When a F atom occupying an O lattice site (F$_\text{O}$) in antiferrodistortive SrTiO$_3$ (charge +1, on the O site with 2 Ti at 1.96 Å and 4 Sr at 2.67 to 2.85 Å, atom: Sr with 11 O at 2.66 to 2.86 Å and 1 F at 2.67 Å, 2.7 Å from the defect) is calculated with r²SCAN ΔSCF (remark: such values missed their lab check, which had only other elements), the Sr 3d core-level binding energy shift from the defect-free crystal is 0.12 eV, the initial-state contribution to the Sr 3d core-level shift relative to the perfect crystal is 0.09 eV and the final-state term of the Sr 3d CLS (referenced to the defect-free bulk) is 0.03 eV.